Simulation summary

Q: What does HSE give for the Au_i defect in wurtzite gallium(III) nitride (charge +2, spin 1/2, about Cs symmetry, nucleus: Ga with 4 N at 1.94 to 1.96 Å, 3.24 Å from the atom with the most spin) (remark: the isotropic part lacks core polarization)?
A: The ⁶⁹Ga isotropic hyperfine coupling is -5.74 MHz and the anisotropic part (A∥ − a_iso)/2 of the ⁶⁹Ga hyperfine interaction is 0.41 MHz.